Computed values

- gallium(III) arsenide (F-43m), interstitial Ni at the core of the 90° Shockley partial dislocation with As core atoms, Burgers vector 1/6⟨112⟩, line along ⟨110⟩, glide plane (111), core structure: glide set, with the double-period reconstruction, one defect per 16.0 Å of line: HSE06 on r²SCAN geometries (remark: the same calculation in r2SCAN missed its lab check in Si) defect–dislocation interaction energy at defect charge q = 0, with attraction counted as positive 0.75 eV
- elemental silicon (Fd-3m), C_Si at the 90° Shockley partial, Burgers vector 1/6⟨112⟩, line along ⟨110⟩, glide plane (111), core structure: glide set, with the double-period reconstruction, one defect per 15.4 Å of line: HSE06 on r²SCAN geometries (remark: the same calculation in r2SCAN missed its lab check) Eb to the dislocation (Eb > 0 attractive), EF − E_VBM = 0.09 eV 0.93 eV, Eb to the dislocation (Eb > 0 attractive), EF − E_VBM = 0.97 eV 0.93 eV
- cobalt metal (P63/mmc), ruthenium solute on a cobalt site at an edge ⟨a⟩ dislocation on the basal plane, Burgers vector 1/3⟨11-20⟩, line along ⟨1-100⟩, glide plane (0001), one defect per 8.7 Å of line: RPBE (remark: the same calculation in r2SCAN missed its lab check in other metals) binding energy to the dislocation (positive = attractive) 0.19 eV
- gallium(III) nitride (P63mc), Fe replacing Ga at an edge-type threading dislocation with an a-type Burgers vector, Burgers vector 1/3⟨11-20⟩, line along [0001], glide plane (1-100), core structure: 5/7 ring, one defect per 10.4 Å of line: HSE06 on r²SCAN geometries (remark: the same calculation in r2SCAN missed its lab check in Si) binding energy of the defect to the dislocation, positive for attraction, Fermi level 51% of the way from VBM to CBM, charge state +1 at the core vs 0 in the bulk 1.05 eV, defect–dislocation interaction energy at defect charge q = +1, with attraction counted as positive 2.74 eV
- Al (Fm-3m), Co on Al's site at the 1/2⟨110⟩ edge dislocation, Burgers vector 1/2⟨110⟩, line along ⟨112⟩, glide plane (111), one defect per 9.8 Å of line: RPBE on PBEsol geometries (remark: the same calculation in r2SCAN missed its lab check) binding energy to the dislocation (positive = attractive) 0.34 eV
- Ge (Fd-3m), P on Ge's site at the 90° Shockley partial, Burgers vector 1/6⟨112⟩, line along ⟨110⟩, glide plane (111), core structure: glide set, with the double-period reconstruction, one defect per 16.1 Å of line: dielectric-dependent r²SCAN hybrid on r²SCAN geometries (remark: the same calculation in r2SCAN missed its lab check in Si; an electronic state is unsure) defect–dislocation interaction energy at defect charge q = +1, with attraction counted as positive 0.38 eV
- carborundum (P63mc), substitutional Ti on the Si site at the C core of the basal 90° Shockley partial dislocation, 4H polytype, Burgers vector 1/3⟨1-100⟩, line along ⟨11-20⟩, glide plane (0001), core structure: glide set, with the double-period reconstruction, one defect per 12.3 Å of line: HSE06 on r²SCAN geometries (remark: the same calculation in r2SCAN missed its lab check in Si) defect–dislocation interaction energy at defect charge q = 0, with attraction counted as positive 0.75 eV
- niobium metal (Im-3m), Ta solute substituting for Nb at the edge dislocation with Burgers vector 1/2⟨111⟩, Burgers vector 1/2⟨111⟩, line along ⟨112⟩, glide plane (110), one defect per 8.0 Å of line: DFT (PBEsol) (remark: the same calculation in r2SCAN missed its lab check in other metals; only the best place tried, as it's hardly bound or is repelled) binding energy to the dislocation (positive = attractive) -0.01 eV
- Ir (Fm-3m), S on Ir's site at the 1/2⟨110⟩ edge dislocation, Burgers vector 1/2⟨110⟩, line along ⟨112⟩, glide plane (111), one defect per 9.4 Å of line: r²SCAN on PBEsol geometries (remark: this method missed its lab check in other metals) binding energy to the dislocation (positive = attractive) 3.79 eV
- molybdenum (Im-3m), Re_Mo at the 1/2⟨111⟩ screw dislocation, Burgers vector 1/2⟨111⟩, line along ⟨111⟩, one defect per 8.1 Å of line: r²SCAN on PBEsol geometries (remark: this method missed its lab check in other metals) binding energy to the dislocation (positive = attractive) 0.09 eV
- ruthenium metal (P63/mmc), tungsten solute on a ruthenium site at an edge ⟨a⟩ dislocation on the basal plane, Burgers vector 1/3⟨11-20⟩, line along ⟨1-100⟩, glide plane (0001), one defect per 9.3 Å of line: RPBE on PBEsol geometries (remark: the same calculation in r2SCAN missed its lab check in other metals) binding energy to the dislocation (positive = attractive) 0.36 eV
- metallic rhodium (Fm-3m), substitutional Hf on the Rh site at the 1/2⟨110⟩ 60° dislocation, Burgers vector 1/2⟨110⟩, line along ⟨110⟩, glide plane (111), one defect per 8.0 Å of line: r²SCAN on PBEsol geometries (remark: this method missed its lab check in other metals) binding energy to the dislocation (positive = attractive) 0.66 eV
- wolfram (Im-3m), Sb_W at the 71° mixed 1/2⟨111⟩ dislocation, Burgers vector 1/2⟨111⟩, line along ⟨111⟩, glide plane (110), one defect per 8.2 Å of line: r²SCAN on PBEsol geometries (remark: this method missed its lab check) binding energy to the dislocation (positive = attractive) 1.52 eV
- tantalum metal (Im-3m), Ta vacancy at the 1/2⟨111⟩ screw dislocation line, Burgers vector 1/2⟨111⟩, line along ⟨111⟩, one defect per 8.5 Å of line: RPBE on PBEsol geometries (remark: the same calculation in r2SCAN missed its lab check) binding energy to the dislocation (positive = attractive) 0.50 eV
- elemental iron (Im-3m), carbon interstitial at a screw dislocation with Burgers vector b = 1/2⟨111⟩, Burgers vector 1/2⟨111⟩, line along ⟨111⟩, one defect per 7.4 Å of line: RPBE (remark: the same calculation in r2SCAN missed its lab check; functionals differ widely in iron) binding energy to the dislocation (positive = attractive) 0.57 eV
- aluminium nitride (P63mc), Fe substituting for Al at a c-type threading screw dislocation (TSD), Burgers vector [0001], line along [0001], lowest core structure found, one defect per 10.0 Å of line: HSE06 on r²SCAN geometries (remark: the same calculation in r2SCAN missed its lab check in Si) Eb to the dislocation (Eb > 0 attractive), EF − E_VBM = 1.8 eV 1.33 eV, Eb to the dislocation (Eb > 0 attractive), EF − E_VBM = 3.94 eV 1.89 eV
- gold (Fm-3m), substitutional Mn on the Au site at the 1/2⟨110⟩ 60° dislocation, Burgers vector 1/2⟨110⟩, line along ⟨110⟩, glide plane (111), one defect per 8.7 Å of line: RPBE on PBEsol geometries (remark: the same calculation in r2SCAN missed its lab check in other metals; only the best place tried, as it's hardly bound or is repelled) binding energy to the dislocation (positive = attractive) 0.00 eV
- copper (Fm-3m), substitutional Pd on the Cu site at the 1/2⟨110⟩ 60° dislocation, Burgers vector 1/2⟨110⟩, line along ⟨110⟩, glide plane (111), one defect per 7.6 Å of line: r²SCAN on PBEsol geometries (remark: this method missed its lab check) binding energy to the dislocation (positive = attractive) 0.17 eV
- gallium(III) phosphide (F-43m), Sn substituting for Ga at the Ga-core Lomer edge dislocation, Burgers vector 1/2⟨110⟩, line along ⟨110⟩, glide plane (001), core structure: 5/7 ring, one defect per 15.4 Å of line: HSE06 on r²SCAN geometries (remark: the same calculation in r2SCAN missed its lab check in Si; includes the potential of a charged line, which depends on the cell; the crystal between the cell's cores is strongly sheared) defect–dislocation interaction energy at defect charge q = +1, with attraction counted as positive 0.96 eV